crystal  symmetry  case  theory  remark  (0 0 1) in-plane migration barrier [eV]  maximum saddle-point energy of jumps in which the solute moves [eV]
hexagonal La₂O₃  P-3m1, no. 164  diffusion of the Ca_La-V_La complex, q=-4  hybrid DFT (HSE06)  The guest and the vacancy have formal charges of one sign, so they may repel, and be kept together only by the definition  1.49  1.46